DFT results

a-InGaZnO4 (low density, 4.75 g/cc), O atom (of those within 4 Å) whose 1s level changes most at an O vacancy (charge 0) by r2SCAN with half a core hole (remark: such values missed their lab check; a learned potential made the glass; some sites aren't minima in HSE06; some sites include a lasting rearrangement of the glass) → O K-edge absorption centroid shift relative to the same atom without the defect, averaged over 15 sites -0.07 eV, shift in the center of gravity of the O K-edge absorption spectrum relative to the same atom in the defect-free structure, lowest value among 15 sites -0.38 eV, highest value over 15 sites of the oxygen K-edge X-ray absorption centroid shift, referenced to the same atom without the defect 0.46 eV, O K-edge NEXAFS centroid shift scatter (1σ, N = 15 sites) 0.22 eV, O K-edge absorption centroid shift relative to the same atom without the defect, averaged over the 3 sites coordinated by 2 In and 1 Ga 0.03 eV, shift of the centroid of the O K-edge absorption (relative to the same atom without the defect, mean over the 4 sites where it's bonded to 1 In, 1 Ga and 1 Zn) -0.21 eV